Calculations on the 193Ir Mössbauer spectrum of Fe4Ir2InSi in P-4m2 with DFT (r2SCAN) yield an Ir isomer shift δ (vs. Ir metal) of 0.15 mm/s.
With DFT (r2SCAN), we obtain for the 193Ir nuclear gamma resonance (NGR) spectrum of IrInBaO6 in P312, #149 an Ir isomer shift δ (vs. Ir metal) of 1.60 mm/s.
Calculations on the 193Ir nuclear gamma resonance (NGR) spectrum of Ga3IrV12 in Pmmm, #47 with DFT (r2SCAN) yield an Ir isomer shift δ (vs. Ir metal) of 2.54 mm/s.
Calculations on the 193Ir nuclear gamma resonance (NGR) spectrum of Ir2La2Si2C in C2/m, #12 with DFT (r2SCAN) yield an Ir isomer shift δ (vs. Ir metal) of 0.66 mm/s.
Calculations on the 193Ir nuclear gamma resonance (NGR) spectrum of Ga3IrY3Si2 in P-62m, #189 with DFT (r2SCAN) yield an Ir isomer shift δ (vs. Ir metal) of 0.30 mm/s.
Calculations on the 193Ir nuclear gamma resonance (NGR) spectrum of IrNiGe2 in Pmc21, #26 with DFT (r2SCAN) yield an Ir isomer shift δ (vs. Ir metal) of -0.56 mm/s.
With DFT (r2SCAN), we obtain for the 193Ir nuclear gamma resonance (NGR) spectrum of SnIrCoMg in F-43m, #216 an Ir isomer shift δ (vs. Ir metal) of -0.27 mm/s.
With DFT (r2SCAN), we obtain for the 193Ir Mössbauer spectrum of LaIrPH in P4/nmm an Ir isomer shift δ (vs. Ir metal) of -0.52 mm/s.
Calculations on the 193Ir nuclear gamma resonance (NGR) spectrum of Pt2Ir2Rh in C2/m, #12 with DFT (r2SCAN) yield an Ir isomer shift δ (vs. Ir metal) of -0.15 mm/s.
Calculations on the 193Ir nuclear gamma resonance (NGR) spectrum of Al3Ir2Ba2 in C2/m, #12 with DFT (r2SCAN) yield an Ir isomer shift δ (vs. Ir metal) of 0.92 mm/s.
Calculations on the 193Ir nuclear gamma resonance (NGR) spectrum of GaIrNiCo in F-43m, #216 with DFT (r2SCAN) yield an Ir isomer shift δ (vs. Ir metal) of -0.02 mm/s and a quadrupolar splitting for Ir of 0.00 mm/s.
With DFT (r2SCAN), we obtain for the 193Ir Mössbauer spectrum of CoIrSb2 in P-3m1 an Ir isomer shift δ (vs. Ir metal) of -0.20 mm/s.
Calculations on the 193Ir nuclear gamma resonance (NGR) spectrum of IrSc3 in Immm, #71 with DFT (r2SCAN) yield an Ir isomer shift δ (vs. Ir metal) of 2.03 mm/s.
Calculations on the 193Ir Mössbauer spectrum of CrNi2Ir2 in Immm with DFT (r2SCAN) yield an Ir isomer shift δ (vs. Ir metal) of 1.09 mm/s.
With DFT (r2SCAN), we obtain for the 193Ir nuclear gamma resonance (NGR) spectrum of Pt9IrFe2 in P4/mmm, #123 an Ir isomer shift δ (vs. Ir metal) of -0.74 mm/s.
With DFT (r2SCAN), we obtain for the 193Ir nuclear gamma resonance (NGR) spectrum of IrZrGe2 in Immm, #71 an Ir isomer shift δ (vs. Ir metal) of 0.17 mm/s.